elementary step CCHC(O)CHCC* + * → CCHC(O)CHC* + C* on Rh(211); harmonic transition-state theory on RPBE//rev-vdW-DF2; log10 of the forward rate constant in s⁻¹ (200 °C): 3.2; log10 of the forward rate constant in s⁻¹ (300 °C): 4.9; log10 of the forward rate constant in s⁻¹ (400 °C): 6.2; log10 of the backward rate constant in s⁻¹ (300 °C, per site at unit coverages): 0.9
the reaction Sc(Me-amd)Cp2* + H* → Sc(Me-amd)(Cp)* + CpH* on Al/Sc-terminated Al3Sc(111), Me-amd: N,N'-dimethylacetamidinate; harmonic transition-state theory on rev-vdW-DF2 (remark: this method missed its lab check on barriers; the path may rise further; only an estimate, as no saddle converged); log10 of the forward rate constant in s⁻¹ (200 °C, per site at unit coverages): -1.2; log10 of the forward rate constant in s⁻¹ (300 °C, per site at unit coverages): 1.4; log10 of the forward rate constant in s⁻¹ (400 °C, per site at unit coverages): 3.2; log10 of the backward rate constant in s⁻¹ (300 °C, per site at unit coverages): 0.4
the reaction CH3NC* → CH3N* + C* on Si-terminated C49-TiSi2(021) (axes a < c < b); harmonic transition-state theory on rev-vdW-DF2 (remark: this method missed its lab check on barriers); log10 of the forward rate constant in s⁻¹ (200 °C): 5.3; log10 of the forward rate constant in s⁻¹ (300 °C): 6.7; log10 of the forward rate constant in s⁻¹ (400 °C): 7.7; log10 of the backward rate constant in s⁻¹ (300 °C, per site at unit coverages): -3.5
reaction Ru(C6H6)(chd)* + O* → Ru(cyclo[CCHCHCHCHCH])(chd)* + OH* on Ru(10-15), chd: 1,3-cyclohexadiene; harmonic transition-state theory on r2SCAN+rVV10//rev-vdW-DF2 (remark: the same calculation in rev-vdW-DF2 missed its lab check on barriers); log10 of the forward rate constant in s⁻¹ (200 °C, per site at unit coverages): 0.3; log10 of the forward rate constant in s⁻¹ (300 °C, per site at unit coverages): 2.7; log10 of the forward rate constant in s⁻¹ (400 °C, per site at unit coverages): 4.3; log10 of the backward rate constant in s⁻¹ (300 °C, per site at unit coverages): -11.8
the reaction BI* + H* → HI* + B* on Mo(321); harmonic transition-state theory on RPBE//rev-vdW-DF2 (remark: only an estimate, as no saddle converged); log10 of the forward rate constant in s⁻¹ (200 °C, per site at unit coverages): 2.4; log10 of the forward rate constant in s⁻¹ (300 °C, per site at unit coverages): 4.4; log10 of the forward rate constant in s⁻¹ (400 °C, per site at unit coverages): 5.8
H-transfer step from adsorbed CH3C(CH)OH to the Ir(211) surface, CH3C(CH)OH* → CH3C(CH)O* + H*; harmonic transition-state theory on optB88-vdW//rev-vdW-DF2 (remark: the same calculation in rev-vdW-DF2 missed its lab check on barriers; the barrier may be too low, as DFT didn't follow the whole path); log10 of the forward rate constant in s⁻¹ (200 °C): 9.6; log10 of the forward rate constant in s⁻¹ (300 °C): 10.2; log10 of the forward rate constant in s⁻¹ (400 °C): 10.7; log10 of the backward rate constant in s⁻¹ (300 °C, per site at unit coverages): 4.0
reaction Ti(Cp)* → Ti(cyclo[CCHCHCHCH])* + H* on Al-terminated γ-TiAl(110); harmonic transition-state theory on r2SCAN+rVV10//rev-vdW-DF2 (remark: the same calculation in rev-vdW-DF2 missed its lab check on barriers; the energy of spin polarization is rev-vdW-DF2's; the slab's lower magnetic state isn't used); log10 of the forward rate constant in s⁻¹ (200 °C): -4.9; log10 of the forward rate constant in s⁻¹ (300 °C): -1.9; log10 of the forward rate constant in s⁻¹ (400 °C): 0.3
surface reaction CH3N(C)CH2CH2N(C)CH3_ads → CH3N(C)CH2CH2N(C)CH2_ads + H_ads on CoAl(110), Al/Co termination; harmonic transition-state theory on rev-vdW-DF2 (remark: this method missed its lab check on barriers); log10 of the forward rate constant in s⁻¹ (200 °C): 0.7; log10 of the forward rate constant in s⁻¹ (300 °C): 2.8; log10 of the forward rate constant in s⁻¹ (400 °C): 4.4; log10 of the backward rate constant in s⁻¹ (300 °C, per site at unit coverages): 4.6
HCl(ads) + O(ads) → OH(ads) + Cl(ads) on Si-terminated NiSi2(111); harmonic transition-state theory on r2SCAN+rVV10//rev-vdW-DF2 (remark: the same calculation in rev-vdW-DF2 missed its lab check on barriers; the path may rise further; only an estimate, as no saddle converged); log10 of the forward rate constant in s⁻¹ (200 °C, per site at unit coverages): 11.4; log10 of the forward rate constant in s⁻¹ (300 °C, per site at unit coverages): 11.5; log10 of the forward rate constant in s⁻¹ (400 °C, per site at unit coverages): 11.7; log10 of the backward rate constant in s⁻¹ (300 °C, per site at unit coverages): -8.2
the reaction Al(C2H5)3Cl* → Al(C2H5)2Cl* + C2H5* on Al/Rh-terminated RhAl(110); harmonic transition-state theory on optB88-vdW//rev-vdW-DF2 (remark: the same calculation in rev-vdW-DF2 missed its lab check on barriers); log10 of the forward rate constant in s⁻¹ (200 °C): 10.7; log10 of the forward rate constant in s⁻¹ (300 °C): 11.0; log10 of the forward rate constant in s⁻¹ (400 °C): 11.1; log10 of the backward rate constant in s⁻¹ (300 °C, per site at unit coverages): 5.2
reaction between surface-bound Ta(NH)Cl2 and one hydrogen adatom to give Ta(NH)Cl and HCl, both adsorbed, on the N-terminated (10-11) face of epsilon-phase TaN; harmonic transition-state theory on r2SCAN+rVV10//rev-vdW-DF2 (remark: the same calculation in rev-vdW-DF2 missed its lab check on barriers; a lower path, on which other bonds change too, may exist; the barrier may be far too high, as the path may not begin at the reactant's lowest pose; the saddle is mainly another motion than the bond's breaking; a reactant or product has no intact minimum); log10 of the forward rate constant in s⁻¹ (200 °C, per site at unit coverages): -27.3; log10 of the forward rate constant in s⁻¹ (300 °C, per site at unit coverages): -20.0; log10 of the forward rate constant in s⁻¹ (400 °C, per site at unit coverages): -14.8
decomposition of the HI adsorbate to H and I adatoms on cobalt (0001); harmonic transition-state theory on rev-vdW-DF2 (remark: this method missed its lab check on barriers; no saddle was found on the path); log10 of the forward rate constant in s⁻¹ (200 °C): 12.9; log10 of the forward rate constant in s⁻¹ (300 °C): 13.1; log10 of the forward rate constant in s⁻¹ (400 °C): 13.1; log10 of the backward rate constant in s⁻¹ (300 °C, per site at unit coverages): -4.2; log10 of the reaction probability per collision from the gas (300 °C): 0.0
the reaction MoO2I2* → MoO2I* + I* on Si-terminated Mo3Si(110); harmonic transition-state theory on rev-vdW-DF2 (remark: this method missed its lab check on barriers; it probably has a faster way to split); log10 of the forward rate constant in s⁻¹ (200 °C): 7.2; log10 of the forward rate constant in s⁻¹ (300 °C): 8.2; log10 of the forward rate constant in s⁻¹ (400 °C): 9.0; log10 of the backward rate constant in s⁻¹ (300 °C, per site at unit coverages): 8.5; log10 of the reaction probability per collision from the gas (300 °C): 0.0
surface reaction Al(N(CH3)2)F2(ads) → AlF2(ads) + N(CH3)2(ads) on IrAl(110), Al/Ir-terminated; harmonic transition-state theory on RPBE//rev-vdW-DF2; log10 of the forward rate constant in s⁻¹ (200 °C): 2.5; log10 of the forward rate constant in s⁻¹ (300 °C): 4.3; log10 of the forward rate constant in s⁻¹ (400 °C): 5.6; log10 of the backward rate constant in s⁻¹ (300 °C, per site at unit coverages): 7.8; log10 of the reaction probability per collision from the gas (300 °C): -1.9
the reaction Co(iPr-amd)* → Co(CH3CH(CH3)NC(CH2)NCH(CH3)CH3)* + H* on Si-terminated CoSi2(111), iPr-amd: N,N'-diisopropylacetamidinate; harmonic transition-state theory on r2SCAN+rVV10//rev-vdW-DF2 (remark: the same calculation in rev-vdW-DF2 missed its lab check on barriers); log10 of the forward rate constant in s⁻¹ (200 °C): -1.1; log10 of the forward rate constant in s⁻¹ (300 °C): 1.3; log10 of the forward rate constant in s⁻¹ (400 °C): 3.1; log10 of the backward rate constant in s⁻¹ (300 °C, per site at unit coverages): 3.4
surface reaction Nb(CH3)3Cl2(ads) + SiI3(ads) → Nb(CH3)3Cl(ads) + SiClI3(ads) on Si-terminated NbSi2(10-12); harmonic transition-state theory on optB88-vdW//rev-vdW-DF2 (remark: the same calculation in rev-vdW-DF2 missed its lab check on barriers; only an estimate, as no saddle converged); log10 of the forward rate constant in s⁻¹ (200 °C, per site at unit coverages): 3.1; log10 of the forward rate constant in s⁻¹ (300 °C, per site at unit coverages): 5.3; log10 of the forward rate constant in s⁻¹ (400 °C, per site at unit coverages): 6.9; log10 of the backward rate constant in s⁻¹ (300 °C, per site at unit coverages): 11.7
decomposition of adsorbed SiClN(C(CH3)(NCH3))(CH3) to adsorbed Me-amd and SiCl on Si-terminated IrSi(011) (lattice parameters b < a < c), Me-amd: N,N'-dimethylacetamidinate; harmonic transition-state theory on RPBE//rev-vdW-DF2; log10 of the forward rate constant in s⁻¹ (200 °C): 1.1; log10 of the forward rate constant in s⁻¹ (300 °C): 3.1; log10 of the forward rate constant in s⁻¹ (400 °C): 4.5; log10 of the backward rate constant in s⁻¹ (300 °C, per site at unit coverages): 4.2
reaction Ru(Me-amd)(CO)2* → Ru(Me-amd)(CO)* + CO* on Ru/Si-terminated CsCl-type RuSi(110), Me-amd: N,N'-dimethylacetamidinate; harmonic transition-state theory on r2SCAN+rVV10//rev-vdW-DF2 (remark: the same calculation in rev-vdW-DF2 missed its lab check on barriers); log10 of the forward rate constant in s⁻¹ (200 °C): 5.2; log10 of the forward rate constant in s⁻¹ (300 °C): 6.9; log10 of the forward rate constant in s⁻¹ (400 °C): 8.0; log10 of the backward rate constant in s⁻¹ (300 °C, per site at unit coverages): 4.6
CH3C* dissociation into CH3* and C* on the Al-terminated RuAl(100) surface; harmonic transition-state theory on rev-vdW-DF2 (remark: this method missed its lab check on barriers); log10 of the forward rate constant in s⁻¹ (200 °C): 0.8; log10 of the forward rate constant in s⁻¹ (300 °C): 3.1; log10 of the forward rate constant in s⁻¹ (400 °C): 4.7; log10 of the backward rate constant in s⁻¹ (300 °C, per site at unit coverages): 1.0
reaction SiCl* → Cl* + Si* on Si-terminated hexagonal MoSi2(10-11); harmonic transition-state theory on rev-vdW-DF2 (remark: this method missed its lab check on barriers); log10 of the forward rate constant in s⁻¹ (200 °C): 5.3; log10 of the forward rate constant in s⁻¹ (300 °C): 6.5; log10 of the forward rate constant in s⁻¹ (400 °C): 7.4; log10 of the backward rate constant in s⁻¹ (300 °C, per site at unit coverages): 5.3
the reaction Ni(tmeda)Cl* + AlH(CH3)2Cl* → NiH(tmeda)Cl* + Al(CH3)2Cl* on Al/Ni-terminated NiAl(110), tmeda: tetramethylethylenediamine; harmonic transition-state theory on r2SCAN+rVV10//rev-vdW-DF2 (remark: the same calculation in rev-vdW-DF2 missed its lab check on barriers; an earlier saddle may be higher; further bonds break past the saddle); log10 of the forward rate constant in s⁻¹ (200 °C, per site at unit coverages): 13.0; log10 of the forward rate constant in s⁻¹ (300 °C, per site at unit coverages): 13.1; log10 of the forward rate constant in s⁻¹ (400 °C, per site at unit coverages): 13.1; log10 of the backward rate constant in s⁻¹ (300 °C, per site at unit coverages): 4.7
O-transfer step from adsorbed CH3CO to the Ni(111) surface, CH3CO* → CH3C* + O*; harmonic transition-state theory on r2SCAN+rVV10//rev-vdW-DF2 (remark: the same calculation in rev-vdW-DF2 missed its lab check on barriers); log10 of the forward rate constant in s⁻¹ (200 °C): 3.8; log10 of the forward rate constant in s⁻¹ (300 °C): 5.3; log10 of the forward rate constant in s⁻¹ (400 °C): 6.4; log10 of the backward rate constant in s⁻¹ (300 °C, per site at unit coverages): 0.9
the reaction (CH3)2NNH2* → N(CH3)2* + NH2* on Mo/N-terminated β-Mo2N(001); harmonic transition-state theory on r2SCAN+rVV10//rev-vdW-DF2 (remark: the same calculation in rev-vdW-DF2 missed its lab check on barriers); log10 of the forward rate constant in s⁻¹ (200 °C): 10.9; log10 of the forward rate constant in s⁻¹ (300 °C): 11.3; log10 of the forward rate constant in s⁻¹ (400 °C): 11.6; log10 of the backward rate constant in s⁻¹ (300 °C, per site at unit coverages): -6.7; log10 of the reaction probability per collision from the gas (300 °C): 0.0
the reaction H2* + Cl* → HCl* + H* on N/Ti-terminated TiN(100); harmonic transition-state theory on rev-vdW-DF2 (remark: this method missed its lab check on barriers; freeing the products takes more than this barrier; a reactant or product has no intact minimum); log10 of the forward rate constant in s⁻¹ (200 °C, per site at unit coverages): -5.9; log10 of the forward rate constant in s⁻¹ (300 °C, per site at unit coverages): -2.7; log10 of the forward rate constant in s⁻¹ (400 °C, per site at unit coverages): -0.4
surface reaction TaBr5(ads) + SiCl3(ads) → TaBr4(ads) + SiBrCl3(ads) on Si-terminated TaSi2(10-12); harmonic transition-state theory on r2SCAN+rVV10//rev-vdW-DF2 (remark: the same calculation in rev-vdW-DF2 missed its lab check on barriers; the surface itself rearranges; the barrier may be far too high, as the path may not begin at the reactant's lowest pose; only an estimate, as no saddle converged); log10 of the forward rate constant in s⁻¹ (200 °C, per site at unit coverages): 3.9; log10 of the forward rate constant in s⁻¹ (300 °C, per site at unit coverages): 5.5; log10 of the forward rate constant in s⁻¹ (400 °C, per site at unit coverages): 6.6; log10 of the backward rate constant in s⁻¹ (300 °C, per site at unit coverages): 7.3
ring cleavage of surface-bound cyclo[CCHCHCHCH] to give the open-chain species CHCHCHCHC* on W(110); harmonic transition-state theory on r2SCAN+rVV10//rev-vdW-DF2 (remark: the same calculation in rev-vdW-DF2 missed its lab check on barriers); log10 of the forward rate constant in s⁻¹ (200 °C): 8.9; log10 of the forward rate constant in s⁻¹ (300 °C): 9.7; log10 of the forward rate constant in s⁻¹ (400 °C): 10.2; log10 of the backward rate constant in s⁻¹ (300 °C): -0.7
bond scission in C2H4* yielding CH2CH* + H* on Si-terminated TiSi(210) (axes chosen so that b < c < a); harmonic transition-state theory on r2SCAN+rVV10//rev-vdW-DF2 (remark: the same calculation in rev-vdW-DF2 missed its lab check on barriers); log10 of the forward rate constant in s⁻¹ (200 °C): 4.6; log10 of the forward rate constant in s⁻¹ (300 °C): 6.1; log10 of the forward rate constant in s⁻¹ (400 °C): 7.1; log10 of the backward rate constant in s⁻¹ (300 °C, per site at unit coverages): 4.1; log10 of the reaction probability per collision from the gas (300 °C): -3.3
splitting of CCHCHCHC* into CHCHCHC* and C* on Al-terminated θ-CuAl2(001); harmonic transition-state theory on optB88-vdW//rev-vdW-DF2 (remark: the same calculation in rev-vdW-DF2 missed its lab check on barriers); log10 of the forward rate constant in s⁻¹ (200 °C): -1.0; log10 of the forward rate constant in s⁻¹ (300 °C): 1.4; log10 of the forward rate constant in s⁻¹ (400 °C): 3.1; log10 of the backward rate constant in s⁻¹ (300 °C, per site at unit coverages): 7.3
the reaction SiCl2N(CH3)2* → N(CH3)2* + SiCl2* on Si-terminated ZrSi2(021) (axes c < a < b); harmonic transition-state theory on optB88-vdW//rev-vdW-DF2 (remark: the same calculation in rev-vdW-DF2 missed its lab check on barriers); log10 of the forward rate constant in s⁻¹ (200 °C): 6.1; log10 of the forward rate constant in s⁻¹ (300 °C): 7.2; log10 of the forward rate constant in s⁻¹ (400 °C): 8.0; log10 of the backward rate constant in s⁻¹ (300 °C, per site at unit coverages): 4.0
the reaction AlH(CH3)2I* → AlH(CH3)I* + CH3* on Al-terminated Al3Ti(110); harmonic transition-state theory on RPBE//rev-vdW-DF2 (remark: a bond is so stretched that an adsorbate may be little more than its pieces; only an estimate, as no saddle converged); log10 of the forward rate constant in s⁻¹ (200 °C): 10.4; log10 of the forward rate constant in s⁻¹ (300 °C): 10.8; log10 of the forward rate constant in s⁻¹ (400 °C): 11.0